Simulation summary

With dielectric-dependent PBE0, we obtain for a film of amorphous Al0.8Y0.2O1.5 on GaAs (remark: a learned potential made the glass; this method failed its lab check) a calculated insulator gap of 6.892 eV.
Calculations on a film of amorphous GaTaO4 on GaN with dielectric-dependent PBE0 (remark: a learned potential made the glass) yield a calculated insulator gap of 6.101 eV.
With dielectric-dependent PBE0, we obtain for a film of amorphous Al0.7Nb0.3O1.8 on Ga2AsSb (remark: a learned potential made the glass; this method failed its lab check) a calculated insulator gap of 5.993 eV.
Calculations on a film of amorphous Zr0.8Al0.2O1.9 on GaN with dielectric-dependent PBE0 (remark: a learned potential made the glass) yield a calculated insulator gap of 5.798 eV.
With dielectric-dependent PBE0, we obtain for a film of amorphous SiO0.44N1.04 on Ge (remark: a learned potential made the glass; this method failed its lab check) a calculated insulator gap of 5.788 eV.
Calculations on a film of amorphous La0.8Ga0.2O1.5 on GaN with dielectric-dependent PBE0 (remark: a learned potential made the glass) yield a calculated insulator gap of 5.170 eV.
Calculations on a film of amorphous Zr0.9Si0.1O2 on 1L MoS2 with dielectric-dependent PBE0 (remark: a learned potential made the glass; this method failed its lab check) yield a calculated insulator gap of 5.699 eV.
Calculations on a film of amorphous Ga0.9Mg0.1O1.45 on Ge with dielectric-dependent PBE0 (remark: a learned potential made the glass; this method failed its lab check) yield a calculated insulator gap of 4.827 eV.
Calculations on amorphous Dy0.8Zn0.2O1.4 on InP with dielectric-dependent PBE0 (remark: a learned potential made the glass; this method failed its lab check; 4f levels left out) yield a calculated insulator gap of 5.090 eV.
With dielectric-dependent PBE0, we obtain for amorphous Nb0.9Zr0.1O2.45 on GaSb (remark: a learned potential made the glass; this method failed its lab check) a calculated insulator gap of 5.379 eV.
Calculations on a film of amorphous Be0.9Si0.1O1.1 on Si with dielectric-dependent PBE0 (remark: a learned potential made the glass; this method failed its lab check) yield a calculated insulator gap of 8.483 eV.
With dielectric-dependent PBE0, we obtain for a film of amorphous Ta0.6La0.4O2.1 on GaN (remark: a learned potential made the glass) a calculated insulator gap of 5.866 eV.